Computed values

tetragonal Sc2Rh5BeB2 [No. 127] was studied in r2SCAN, where its occupation n_3d per Sc atom equals 1.7, its EF-referenced center of mass of the occupied Sc 3d partial DOS equals -2.93 eV, its occupation n_4d per Rh atom equals 8.2, its EF-referenced center of mass of the occupied Rh 4d partial DOS equals -3.17 eV, its occupation n_2p per B atom equals 2.4 and its EF-referenced center of mass of the occupied B 2p partial DOS equals -4.57 eV.
hexagonal Pt2InSb [No. 187] was studied in r2SCAN, where its occupation n_5d per Pt atom equals 9.0, its EF-referenced center of mass of the occupied Pt 5d partial DOS equals -3.63 eV, its occupation n_5s per In atom equals 1.2, its EF-referenced center of mass of the occupied In 5s partial DOS equals -6.00 eV, its occupation n_5p per In atom equals 2.0 and its EF-referenced center of mass of the occupied In 5p partial DOS equals -3.70 eV.
trigonal NaNiFeF6 [No. 163] was studied in r2SCAN+U, where its occupation n_3d per Ni atom equals 8.1, its occupied Ni 3d band center relative to the valence band maximum equals -1.31 eV, its occupation n_3d per Fe atom equals 5.5, its occupied Fe 3d band center relative to the valence band maximum equals -5.45 eV, its occupation n_2p per F atom equals 5.7 and its occupied F 2p band center relative to the valence band maximum equals -2.63 eV.
Within r2SCAN+rVV10, C13H19N3O2 [P21] is found to have an occupation n_2p per C atom of 2.8, an occupied C 2p band center relative to the valence band maximum of -4.97 eV, an occupation n_1s per H atom of 0.7, an occupied H 1s band center relative to the valence band maximum of -5.03 eV, an occupation n_2p per O atom of 4.5 and an occupied O 2p band center relative to the valence band maximum of -3.86 eV.